Computed values

Crystal; Space group; Theory; Remark; Enthalpy of formation [eV/atom]
LaAuAl₆; P4/mmm, #123; DFT (r2SCAN); -; -0.4
TaMo5W3; Imm2; TM; doubtful: it includes the strain energy of another functional's geometry; -0.1
Bi₂InS₄I; C2/m, #12; MACE-MPA-0 (machine-learned potential); -; -0.5
FePt₆; Immm, #71; DFT (PBEsol); -; -0.1
Mo₂Ga₂C; P6₃/mmc, #194; r2SCAN+rVV10; -; -0.2
Zr4Mn; I4/m; hybrid DFT (HSE06); doubtful: it includes the strain energy of another functional's geometry; 0.3
CaLa₂Zn; Immm, #71; PET-OMAD-S (machine-learned potential); -; -0.2
Nb3V8Ru; R3m; PET-MAD-S 1.6 (machine-learned potential); -; 0.0
HfZr₆N₇; I4/mmm, #139; PET-OMAD-S (machine-learned potential); -; -2.0
FePt2Ni2; R3m; r2SCAN+rVV10; doubtful: it includes the strain energy of another functional's geometry; -0.1
Ga₄Al₃InAs₄Sb₄; Cm, #8; PET-OMAD-S (machine-learned potential); -; 0.0
Nb3MoRu; Cmcm; optPBE-vdW; doubtful: it includes the strain energy of another functional's geometry; -0.2
HfPt₄S₂Se₈; Cm, #8; DFT-LDA; doubtful: it includes the strain energy of another functional's geometry; -0.5
AgAlSiTe₃Se; P1, #1; hybrid DFT (HSE06); -; -0.4
Sn₄SiGe₃; P3m1, #156; AM05; doubtful: it includes the strain energy of another functional's geometry; 0.1
Bi₂SbTe₄; Imma, #74; hybrid DFT (HSE06); -; -0.1